formula, case, functional, remark, log10 kf(200 °C) in s⁻¹, log10 kf(300 °C) in s⁻¹, log10 kf(400 °C) in s⁻¹, "log10 of the reverse rate constant in s⁻¹ at 300 °C, per site at unit coverages"
O elimination from cyclo[CH(O)CH2CH2CHCHCH2CH2CH]* on Ru(0001) to give cod* + O*, "cod: 1,5-cyclooctadiene", harmonic transition-state theory on rev-vdW-DF2, this method missed its lab check on barriers, 5.4, 6.8, 7.8, -2.8